Computed values

r2SCAN meta-GGA gives a substitutional tungsten impurity at the niobium site in Ag1 Cs2 Nb1 Se4 in Fddd, orthorhombic (1 out of 4) a cell parameter a of 6.151 Å, a unit cell dimension b of 14.71 Å, a c-axis lattice parameter of 25.54 Å, an average distance from the dopant site to its 4 nearest neighbors of 2.385 Å and a relative change in mean atomic volume of -0.188 %.

r2SCAN meta-GGA predicts that a neutral molybdenum antisite on the titanium site in Cu1 Mo1 Ti2 in Fm-3m, cubic (32-atom simulation cell) has a DOS near E_F (about ±0.4 eV) of 0.802 states/eV per atom.

DFT-LDA gives the In2 Ni1 Y1(001) surface in Cmcm, orthorhombic (thickness t = 10.9 Å) a work function Φ of 4.33 eV.

MACE-MPA-0 (machine-learned potential) predicts that NiAu2 in I4/mmm has a lowest q = 0 optical phonon frequency ν_opt (minus sign if imaginary) of 73.68 1/cm.